First-principles data

[DFT-HSE06] ZrSiO4 [I4_1/amd], substitutional Y on the Zr site, overall spin moment 1 μB when the defect charge is 0, 0 μB when it is -1 (remark: depends on the cell's size; such values missed their lab check): relaxation energy (charge 0, from the geometry of charge -1) = 0.48 eV, Huang Rhys factor (charge 0, from the geometry of charge -1) = 9.3, effective phonon energy (charge 0, along the 0/-1 configuration coordinate) = 30 meV, relaxation energy (charge -1, from the geometry of charge 0) = 1.65 eV, Huang Rhys factor (charge -1, from the geometry of charge 0) = 39, effective phonon energy (charge -1, along the 0/-1 configuration coordinate) = 38 meV
[DFT-r2SCAN] α-quartz SiO2 [P3221], S on O's site next to Zr on Si's site, net spin 0 μB at charge 0 and 1 μB at charge -1 (remark: from an extrapolated curve; such values missed their lab check): relaxation energy (charge -1, from the geometry of charge 0) = 1.11 eV, Huang Rhys factor (charge -1, from the geometry of charge 0) = 42
[DFT-r2SCAN] C-type Y2O3, substitutional Sn on the Y site, 6-coordinate Y site, mean Y–O bond length 2.28 Å, spin-only moments 0 μB (charge +1) and 1 μB (charge 0) (remark: one charge is never the lowest (negative U); from an extrapolated curve; such values missed their lab check): relaxation energy (charge 0, from the geometry of charge +1) = 0.92 eV, Huang Rhys factor (charge 0, from the geometry of charge +1) = 19
[HISS] 3C-SiC, substitutional Ag on the Si site, overall spin moment 3 μB when the defect charge is 0, 2 μB when it is -1 (remark: the spin is unsure; such values missed their lab check): relaxation energy (charge 0, from the geometry of charge -1) = 0.28 eV, Huang Rhys factor (charge 0, from the geometry of charge -1) = 4.4, effective phonon energy (charge 0, along the 0/-1 configuration coordinate) = 53 meV, relaxation energy (charge -1, from the geometry of charge 0) = 0.29 eV, Huang Rhys factor (charge -1, from the geometry of charge 0) = 4.4, effective phonon energy (charge -1, along the 0/-1 configuration coordinate) = 56 meV
[DFT-HSE06] wurtzite GaN [P6_3mc], substitutional Mg on the Ga site adjacent to substitutional Zn on the Ga site, overall spin moment 2 μB when the defect charge is 0, 1 μB when it is -1 (remark: depends on the cell's size; such values missed their lab check): relaxation energy (charge 0, from the geometry of charge -1) = 0.16 eV, Huang Rhys factor (charge 0, from the geometry of charge -1) = 2.4, effective phonon energy (charge 0, along the 0/-1 configuration coordinate) = 24 meV, relaxation energy (charge -1, from the geometry of charge 0) = 0.19 eV, Huang Rhys factor (charge -1, from the geometry of charge 0) = 2.8, effective phonon energy (charge -1, along the 0/-1 configuration coordinate) = 37 meV
[DFT-HSE06] B1 MgO, substitutional Hg on the Mg site, overall spin moment 1 μB when the defect charge is -1, 0 μB when it is -2 (remark: such values missed their lab check): relaxation energy (charge -1, from the geometry of charge -2) = 1.14 eV, Huang Rhys factor (charge -1, from the geometry of charge -2) = 16, effective phonon energy (charge -1, along the -1/-2 configuration coordinate) = 63 meV, relaxation energy (charge -2, from the geometry of charge -1) = 1.05 eV, Huang Rhys factor (charge -2, from the geometry of charge -1) = 15, effective phonon energy (charge -2, along the -1/-2 configuration coordinate) = 63 meV
[HISS] cubic CdTe, substitutional Ge on the Cd site, overall spin moment 1 μB when the defect charge is +1, 0 μB when it is 0 (remark: such values missed their lab check): relaxation energy (charge +1, from the geometry of charge 0) = 0.31 eV, Huang Rhys factor (charge +1, from the geometry of charge 0) = 23, effective phonon energy (charge +1, along the +1/0 configuration coordinate) = 13 meV, relaxation energy (charge 0, from the geometry of charge +1) = 0.34 eV, Huang Rhys factor (charge 0, from the geometry of charge +1) = 26, effective phonon energy (charge 0, along the +1/0 configuration coordinate) = 13 meV
[DFT-r2SCAN] bixbyite In2O3, substitutional Hg on the In site, 6-coordinate In site, mean In–O bond length 2.19 Å, spin-only moments 1 μB (charge 0) and 0 μB (charge -1) (remark: such values missed their lab check): relaxation energy (charge 0, from the geometry of charge -1) = 0.64 eV, Huang Rhys factor (charge 0, from the geometry of charge -1) = 15, effective phonon energy (charge 0, along the 0/-1 configuration coordinate) = 34 meV, relaxation energy (charge -1, from the geometry of charge 0) = 0.75 eV, Huang Rhys factor (charge -1, from the geometry of charge 0) = 19, effective phonon energy (charge -1, along the 0/-1 configuration coordinate) = 34 meV
[DFT-r2SCAN] zinc-blende GaAs [F-43m], substitutional Os on the Ga site, overall spin moment 1 μB when the defect charge is 0, 2 μB when it is -1 (remark: the spin is unsure; one charge would lose its carrier to a band; such values missed their lab check): relaxation energy (charge 0, from the geometry of charge -1) = 0.14 eV, Huang Rhys factor (charge 0, from the geometry of charge -1) = 9.7, effective phonon energy (charge 0, along the 0/-1 configuration coordinate) = 13 meV, relaxation energy (charge -1, from the geometry of charge 0) = 0.13 eV, Huang Rhys factor (charge -1, from the geometry of charge 0) = 9.4, effective phonon energy (charge -1, along the 0/-1 configuration coordinate) = 13 meV
[DD-r2SCAN] diamond cubic Si [Fd-3m], Ga on Si's site next to interstitial Mn, net spin 5 μB at charge +1 and 4 μB at charge 0 (remark: such values missed their lab check): relaxation energy (charge +1, from the geometry of charge 0) = 0.08 eV, Huang Rhys factor (charge +1, from the geometry of charge 0) = 3.3, effective phonon energy (charge +1, along the +1/0 configuration coordinate) = 24 meV, relaxation energy (charge 0, from the geometry of charge +1) = 0.07 eV, Huang Rhys factor (charge 0, from the geometry of charge +1) = 3.0, effective phonon energy (charge 0, along the +1/0 configuration coordinate) = 24 meV
[DFT-HSE06] monoclinic ZrO2 [P21/c], Mg on Zr's site, net spin 2 μB at charge +2 and 1 μB at charge +1 (remark: the same atoms are lower as another defect; from an extrapolated curve; such values missed their lab check): relaxation energy (charge +2, from the geometry of charge +1) = 1.01 eV, Huang Rhys factor (charge +2, from the geometry of charge +1) = 26
[DD-r2SCAN] bixbyite Sc2O3, vacancy on the Sc sublattice, scandium site having 6 oxygen neighbours, mean distance 2.12 Å, excess of spin-up over spin-down worth 0 μB at charge -1 and 1 μB at charge -2, charge -2 relaxed to a metastable form (remark: one charge is never the lowest (negative U); a lower electronic state was found; such values missed their lab check): relaxation energy (charge -1, from the geometry of charge -2) = 2.79 eV, relaxation energy (charge -2, from the geometry of charge -1) = 4.34 eV
[HISS] beta-Si3N4, substitutional Ti on the Si site adjacent to a vacancy on the N sublattice, nitrogen site having 3 silicon neighbours, mean distance 1.73 Å, excess of spin-up over spin-down worth 0 μB at charge +3 and 1 μB at charge +2, charge +2 relaxed to a metastable form (remark: it has rearranged away from the named sites; one charge is never the lowest (negative U); such values missed their lab check): relaxation energy (charge +3, from the geometry of charge +2) = 0.78 eV, Huang Rhys factor (charge +3, from the geometry of charge +2) = 11, effective phonon energy (charge +3, along the +3/+2 configuration coordinate) = 59 meV, relaxation energy (charge +2, from the geometry of charge +3) = 0.78 eV, Huang Rhys factor (charge +2, from the geometry of charge +3) = 11, effective phonon energy (charge +2, along the +3/+2 configuration coordinate) = 58 meV
[DD-r2SCAN] B4 ZnO, substitutional vanadium on the Zn site, overall spin moment 0 μB when the defect charge is +3, 1 μB when it is +2 (remark: such values missed their lab check): relaxation energy (charge +3, from the geometry of charge +2) = 1.12 eV, Huang Rhys factor (charge +3, from the geometry of charge +2) = 27, effective phonon energy (charge +3, along the +3/+2 configuration coordinate) = 39 meV, relaxation energy (charge +2, from the geometry of charge +3) = 1.22 eV, Huang Rhys factor (charge +2, from the geometry of charge +3) = 29, effective phonon energy (charge +2, along the +3/+2 configuration coordinate) = 39 meV
[HISS] wurtzite AlN [P63mc], W on Al's site, net spin 2 μB at charge +1 and 3 μB at charge 0 (remark: the spin is unsure; such values missed their lab check): relaxation energy (charge +1, from the geometry of charge 0) = 1.22 eV, Huang Rhys factor (charge +1, from the geometry of charge 0) = 42, effective phonon energy (charge +1, along the +1/0 configuration coordinate) = 25 meV, relaxation energy (charge 0, from the geometry of charge +1) = 0.86 eV, Huang Rhys factor (charge 0, from the geometry of charge +1) = 32, effective phonon energy (charge 0, along the +1/0 configuration coordinate) = 22 meV
[DFT-r2SCAN] antiferrodistortive SrTiO3, substitutional Ag on the Ti site, overall spin moment 0 μB when the defect charge is +1, 1 μB when it is 0 (remark: the same atoms are lower as another defect; one charge is never the lowest (negative U); depends on the cell's size; may include a distortion of the host itself; such values missed their lab check): relaxation energy (charge +1, from the geometry of charge 0) = 0.80 eV, Huang Rhys factor (charge +1, from the geometry of charge 0) = 18, effective phonon energy (charge +1, along the +1/0 configuration coordinate) = 32 meV, relaxation energy (charge 0, from the geometry of charge +1) = 0.94 eV, Huang Rhys factor (charge 0, from the geometry of charge +1) = 21, effective phonon energy (charge 0, along the +1/0 configuration coordinate) = 35 meV
[HISS] rutile SnO2 [P42/mnm], N on O's site, net spin 1 μB at charge +4 and 2 μB at charge +3, in a metastable form at charge +4 (remark: it has rearranged away from the named sites; the same atoms are lower as another defect; one charge is never the lowest (negative U); an unsure charge correction; from an extrapolated curve; such values missed their lab check): relaxation energy (charge +4, from the geometry of charge +3) = 2.85 eV, relaxation energy (charge +3, from the geometry of charge +4) = 5.00 eV
[DD-RSH-CAM] ordered AlSb0.125As0.875 [F-43m], substitutional B on the Sb site, ordered alloy (remark: may be too deep; unreliable, as a larger cell changes the relaxation energy greatly): relaxation energy (electron capture at charge -1) = 0.28 eV, mean phonon energy (electron capture at charge -1) = 47 meV
[HISS] HfSiO4 [I41/amd], Zn on Hf's site, net spin 2 μB at charge +2 and 1 μB at charge +1 (remark: the same atoms are lower as another defect; from an extrapolated curve; such values missed their lab check): relaxation energy (charge +2, from the geometry of charge +1) = 1.32 eV, Huang Rhys factor (charge +2, from the geometry of charge +1) = 37
[DFT-HSE06] C [Fd-3m], Re on C's site, net spin 1 μB at charge 0 and 0 μB at charge -1 (remark: such values missed their lab check): relaxation energy (charge 0, from the geometry of charge -1) = 0.03 eV, Huang Rhys factor (charge 0, from the geometry of charge -1) = 0.36, effective phonon energy (charge 0, along the 0/-1 configuration coordinate) = 86 meV, relaxation energy (charge -1, from the geometry of charge 0) = 0.03 eV, Huang Rhys factor (charge -1, from the geometry of charge 0) = 0.37, effective phonon energy (charge -1, along the 0/-1 configuration coordinate) = 88 meV
[DFT-r2SCAN] α-quartz GeO2, substitutional N on the O site, overall spin moment 2 μB when the defect charge is +1, 1 μB when it is 0 (remark: the same atoms are lower as another defect; from an extrapolated curve; such values missed their lab check): relaxation energy (charge +1, from the geometry of charge 0) = 1.03 eV, Huang Rhys factor (charge +1, from the geometry of charge 0) = 36
[HISS] α-Al2O3 [R-3c], substitutional C on the Al site adjacent to a vacancy on the O sublattice, M_tot = 0 μ_B at q = +1, M_tot = 1 μ_B at q = 0, metastable state at q = +1 (remark: it has rearranged away from the named sites; one charge is never the lowest (negative U); such values missed their lab check): relaxation energy (charge +1, from the geometry of charge 0) = 1.90 eV, Huang Rhys factor (charge +1, from the geometry of charge 0) = 25, effective phonon energy (charge +1, along the +1/0 configuration coordinate) = 72 meV, relaxation energy (charge 0, from the geometry of charge +1) = 1.88 eV, Huang Rhys factor (charge 0, from the geometry of charge +1) = 26, effective phonon energy (charge 0, along the +1/0 configuration coordinate) = 66 meV
[HISS] InGaZnO4 [P2/m], substitutional N on the O site adjacent to a Zn-on-Ga antisite defect, ordered cation arrangement, at the O site with 2 Ga and 2 Zn nearest neighbours, mean distance 1.99 Å, net magnetization 2 μB in charge state +2 and 1 μB in charge state +1, metastable structure in charge state +2 (remark: one charge is never the lowest (negative U); such values missed their lab check): relaxation energy (charge +2, from the geometry of charge +1) = 1.45 eV, Huang Rhys factor (charge +2, from the geometry of charge +1) = 54, effective phonon energy (charge +2, along the +2/+1 configuration coordinate) = 24 meV, relaxation energy (charge +1, from the geometry of charge +2) = 1.58 eV, Huang Rhys factor (charge +1, from the geometry of charge +2) = 57, effective phonon energy (charge +1, along the +2/+1 configuration coordinate) = 25 meV
[DFT-r2SCAN] β-Ga2O3 [C2/m], substitutional N on the O site adjacent to a vacancy on the O sublattice, at O sites with 4 Ga neighbors (average 2.01 Å) and 3 Ga neighbors (average 1.87 Å), spin moment 1 μB in the 0 charge state and 0 μB in the -1 charge state, with the 0 charge state in a metastable structure (remark: one charge is never the lowest (negative U); such values missed their lab check): relaxation energy (charge 0, from the geometry of charge -1) = 1.03 eV, Huang Rhys factor (charge 0, from the geometry of charge -1) = 34, effective phonon energy (charge 0, along the 0/-1 configuration coordinate) = 24 meV, relaxation energy (charge -1, from the geometry of charge 0) = 1.26 eV, Huang Rhys factor (charge -1, from the geometry of charge 0) = 35, effective phonon energy (charge -1, along the 0/-1 configuration coordinate) = 31 meV